DFT results

We ran DFT-r2SCAN on Na₂Si₂O₅ (sodium disilicate) (space group No. 39) and found that its formation energy is -2.7 eV atom⁻¹. As measured, Na2Si2O5 (SOL-A) has a formation enthalpy of -590.36 kcal/mol, or -2.8445 eV/atom (298 K). When Gd₂RuO₆ (space group No. 19) is calculated with DFT-r2SCAN, the formation energy is -2.5 eV atom⁻¹.